First-principles data

| crystal | case | method | remark | result |
|---|---|---|---|---|
| bare monoclinic ZrO2(001) | Mo atom (in ClMoO2; bonded to 2 O and Cl, and to 2 O of the surface) of reacted MoO2Cl2 (split into ClMoO2 (on O and Zr) and Cl (on Zr)), coverage 0.93 per nm² | HSE06 ΔSCF on r2SCAN+rVV10 geometries | its lab check passed, but had no case like this; the surface is metastable, as it has a lower form; its calibration, in a metal, may not carry over; other products may be lower; less sure, as electrons probably drifted into a level that the hole pulls down; functionals disagree widely; less sure for a transition metal in a compound | core-level Mo 3d5/2 binding energy (from the vacuum level of the adsorbate-free surface, calibrated to one measured line) 239.17 eV |
| adsorbate-free Mo(110) | surface Mo atom (bonded to 10 Mo, and to 2 C of the adsorbate; 0.1 Å above the adsorbate-free surface's top heavy atom; one of 4 alike) beside reacted Hf(MeCp)2Me(OMe) (rearranged), adsorption density 0.65 nm⁻² | PBEsol ΔSCF on r2SCAN+rVV10 geometries | its lab check passed, but had no case like this; other products may be lower | core-level Mo 3d5/2 binding energy (from the Fermi level, calibrated to one measured line) 227.69 eV; core-level Mo 3d5/2 binding-energy shift (relative to the substrate's own line) -0.20 eV |
| (111)-oriented silicon with its outermost atoms capped 1:1 by OH | Mo atom (in Cl2MoO2; bonded to 2 O and 2 Cl, and to 2 O of the surface) of reacted MoO2Cl2 (split into Cl2MoO (on O) and O (on Si)), adsorption density 0.87 nm⁻² | HSE06 ΔSCF on r2SCAN+rVV10 geometries | its lab check passed, but had no case like this; an idealized termination; its calibration, in a metal, may not carry over; other products may be lower; less sure, as electrons probably drifted into a level that the hole pulls down; less sure for a transition metal in a compound | core-level Mo 3d5/2 binding energy (from the vacuum level of the adsorbate-free surface, calibrated to one measured line) 234.97 eV |